Calculated properties

Within PET-OMat-S (machine-learned potential), CoSbS (P213) is found to have a heat of formation of -0.36 eV/atom.